DFT results

## B$_3$N$_2$As (#156), neutral B vacancy (V$_{\mathrm{B}}$) (site 3 of 6), 48-atom cell
HSE06 results
D(E) averaged from about 0.4 eV below to about 0.4 eV above E$_F$: 0.034 states/eV per atom